Q: What does ωB97X-D3(BJ) give for the gas-phase protolysis Ga(C2H5)3 + HI → Ga(C2H5)2I + C2H6?
A: The ΔS_rxn at 298 K and 1 bar is -0.2 J/(mol K) and the zero-point energy difference (products minus reactants) is 16.5 kJ mol⁻¹.

Task: estimate the PW6B95-D3(BJ)//ωB97X-D3(BJ) result for gaseous MoH2(CH3)Cp.
Answer: spin-state energy of the triplet with respect to the singlet 37.0 kJ mol⁻¹

Task: estimate the ωB97M-V//r2SCAN+rVV10 result for Ta(NMe2)5 adsorbed on Si(111), with one CH3 on each top Si atom (coverage 0.87 per nm², intact) (remark: not checked against measurements).
Answer: adsorbate binding energy E_b (more negative = stronger binding) -0.72 eV

Task: estimate the r2SCAN+rVV10 result for Nb on W's site beside N on Se's site in free-standing monolayer 2H-WSe2 (remark: not checked against measurements).
Answer: formation energy when neutral (from bcc Nb, N2 gas, bcc W and solid Se) -0.07 eV

Task: estimate the transition-state theory on optB88-vdW//r2SCAN+rVV10 result for the reaction [CH3O3S]* + Mo(CO)6 → [CH3O3S]Mo(CO)5* + CO at a full inhibitor layer of methanesulfonic acid (bound by MeSO3H + OH* → CH3SO3* + H2O; 3.6 per nm²) on amorphous Al2O3 with 7.2 OH per nm² (1.11 nm² cell, gas at 10 Pa) (remark: not checked against measurements; one patch of a glass that a learned potential made; the slab has a lower form; with estimated vibrations).
Answer: log10 of the net rate per site in s⁻¹ at 150 °C, ignoring competing reactions -9.4, log10 of the net rate per site in s⁻¹ at 250 °C, ignoring competing reactions -7.4 and log10 of the net rate per site in s⁻¹ at 350 °C, ignoring competing reactions -6.0

Task: estimate the ωB97M-V//ωB97X-D3(BJ) result for the gas-phase dipolar dissociation e⁻ + Co(CO)2(NO)(PH3) → Co(CO)2(NO)⁻ + PH3⁺ + e⁻ (remark: not checked against measurements; spin-contaminated).
Answer: thermochemical threshold E_th(0 K) 9.35 eV

Task: estimate the r²SCAN result for Hf on Zr's site next to interstitial O in monoclinic ZrO2 (space group P21/c) (charge +2, C1 symmetry, atom: the defect's O, with 2 O and 2 Zr as neighbours).
Answer: ω_E (stiffest axis, all other atoms clamped) 641 cm-1, Einstein wavenumber along the intermediate principal axis (all other atoms fixed) 498 cm-1 and Einstein wavenumber along the softest principal axis (all other atoms fixed) 344 cm-1

Task: estimate the optB88-vdW//rev-vdW-DF2 result for SiH3 on O-precovered Ru(0001) (11.8 O/nm²) (supercell area of 1.02 nm²) (remark: the same calculation in rev-vdW-DF2 missed its lab check on clean surfaces).
Answer: E_f (vs. SiH4(g), H2(g)) -0.72 eV and E_ads − E_ads(clean surface), positive if weaker 1.65 eV